First-principles data

HZO (Pc), F-Al pair (F(O)–Al(Hf)), ferroelectric orthorhombic phase with alternating (001) planes of Hf and Zr, q = -1, S = 1/2, at the O site neighboring 2 Hf and 1 Zr at 2.11 Å on average, near-C1 symmetry
functional: HSE06
summed spin population Σρ(Al): 0.00 electrons
summed spin population Σρ(F): 0.01 electrons
summed spin population Σρ(Hf): 0.12 electrons
summed spin population Σρ(O): 0.30 electrons
summed spin population Σρ(Zr): 0.58 electrons

GaN(0001) carrying 3 Cl per 4 outermost Ga, one impact of a neutral 15 eV Ar atom, straight down the normal, aimed 1.42 Å off the Cl atom sitting 1.8 Å above the top and 0.16 Å off the Ga atom sitting 0.1 Å below the top, slab at 0 K
functional: r2SCAN molecular dynamics
remark: one trajectory, not a mean
max. Ar depth relative to the highest host atom (positive below, negative above): -1.34 Å
projectile–Cl d_min over the whole run: 2.04 Å
projectile–Ga d_min over the whole run: 2.01 Å
projectile–N d_min over the whole run: 2.36 Å
maximum N recoil energy in the slab: 0.23 eV
maximum Ga recoil energy in the slab: 1.23 eV

Mg,Ta-codoped polar orthorhombic Hf0.5Zr0.5O2 (Pca2₁) with 6.25% Mg and 12.5% Ta on the cation sites, zero stress, one Hf13Zr13Ta4Mg2O64 special quasirandom structure (SQS)
functional: PBEsol
remark: not checked against measurements
Hill average of the bulk modulus, K_H: 199 GPa
G_VRH: 102 GPa

Hf0.5Zr0.5O2-on-SiO2 dielectric stack on the (001) surface of silicon, O atom (bonded to 1 Si at 1.65 Å, 1 Hf at 2.12 Å and 1 Zr at 2.43 Å; 4.7 Å from the defect's centre; 0.8 Å into the amorphous SiO2 from the SiO2/Hf0.5Zr0.5O2 interface nearest the channel's lower face) at interstitial H (charge +1; 1.2 Å into the amorphous SiO2 from the SiO2/Hf0.5Zr0.5O2 interface nearest the channel's lower face) in a stack
functional: r2SCAN ΔSCF on HSE06 geometries
remark: atoms' shifts narrowly missed their lab check; one small model of the interface; a final state kept from drawing electrons into an empty level
change in the same atom's O 1s binding energy on introducing the defect: 0.22 eV

a-HfO2 on monolayer WS2, O atom (bonded to 4 Hf at 2.08 to 2.41 Å; 4.6 Å from the defect's centre; 5.2 Å into the amorphous HfO2 from the other interface) at an O vacancy (charge +2; 4.2 Å into the amorphous HfO2 from the interface) in a stack
functional: HSE06 ΔSCF on HSE06+D3(BJ) geometries
remark: atoms' shifts narrowly missed their lab check; one small model of the interface
E_B − ⟨E_B⟩ for O 1s (average taken inside the amorphous HfO2 without the defect): 0.79 eV

Ga2O3 in the amorphous phase, Ga atom (bonded to 4 O at 1.82 to 1.86 Å), defect-free, melt-quenched sample 7
functional: LAK on r2SCAN geometries
remark: such values missed their lab check; a learned potential made the glass; the sign means little, as η is near 1
NQCC C_Q for Ga-71: 10.8 MHz

orthorhombic (Pca2_1) HfO2(001) ferroelectric capacitor with Ti-terminated TiC(111) electrodes at zero bias, film: 8 cation layers, electrodes: rock-salt TiC strained to film, model: abrupt and single-domain, P reference: cubic fluorite, layer numbering: from the interface P points away from
functional: r2SCAN+rVV10
remark: not checked against measurements; the film became distorted at an interface
avg. cation Bader charge, cation plane no. 7: 2.51 e
avg. cation Bader charge, cation plane no. 8: 1.91 e

interstitial hydrogen in amorphous tin zinc oxide (Sn:Zn = 2:1), total charge -1, r(H–Zn)₁ = 1.53 Å, r(H–Zn)₂ = 1.70 Å, r(H···O) = 2.40 Å to the nearest O
functional: r²SCAN
remark: a learned potential made the glass; this method's wavenumbers just missed their lab check
highest H vibrational frequency in the harmonic approximation: 1936 cm^-1
q_Bader(H): -0.36 e

amorphous multicomponent oxide with In, Ga and Zn cations in a mole ratio of 1:3:6, O atom (neighbours Zn at 1.91 Å (which has 4 O), In at 2.09 Å (5 O), In at 2.10 Å (5 O); 1.72 Å from the defect) at an O vacancy (charge +2; the missing O was bonded to 3 In and 1 Zn; nearest metals Zn at 2.4 Å, In at 2.4 Å, In at 2.5 Å, In at 2.7 Å and In at 2.9 Å), spectrum broadened by 1 eV, photon energies calibrated using the experimental ZnO peak
functional: r2SCAN with a full core hole
remark: not checked against measurements; a learned potential made the glass; includes a lasting rearrangement of the glass
X-ray absorption cross-section σ at O K-edge peak 1 of 3: 1.13 Mb
O K-edge absorption cross section at the 2nd of 3 peaks: 0.51 Mb
O K-edge NEXAFS cross section at the 3rd of 3 maxima: 0.59 Mb

monoclinic zirconia (P2_1/c), Cl dopant on an O site, O sublattice position coordinated by 3 Zr atoms, mean separation 2.09 Å, total spin magnetization 1 μB (charge state +2), 0 μB (charge state +1)
functional: HSE06
remark: one charge is never the lowest (negative U); such values missed their lab check
effective vibrational quantum ħΩ at charge +2 along the generalized coordinate Q between charge states +2 and +1: 27 meV
lattice relaxation energy in charge state +1, starting from the relaxed structure of charge state +2: 1.42 eV
dimensionless Huang–Rhys coupling constant S for the defect relaxing in charge state +1 from its charge +2 geometry: 40
effective vibrational quantum ħΩ at charge +1 along the generalized coordinate Q between charge states +2 and +1: 31 meV
FWHM at 0 K of the luminescence from electron capture by a centre of charge +2: 0.57 eV

reactant complex of the gas-phase protolysis Mo((CH3)3CN)2(N(CH3)2)2 + H2O2 → Mo((CH3)3CN)2(N(CH3)2)(OOH) + HN(CH3)2, multiplicity = 1
functional: ωB97M-V//ωB97X-D3(BJ)
remark: not checked against measurements
enthalpy at 298 K with respect to the infinitely separated reactants: -33.8 kJ/mol

one-electron reduction of aqueous [Cu(H2P2O7)(H2O)5] to [Cu(H2P2O7)(H2O)2]⁻ and 3 H2O, ligand, in any protonation state: pyrophosphate
functional: PBE0-D3(BJ)/SMD//B3LYP-D4 with no outer waters and a literature proton hydration energy
remark: the same calculation in ωB97M-V/SMD missed its lab check; the method's mean absolute error on like measurements is 0.38 V
standard reduction potential vs. SHE: 0.29 V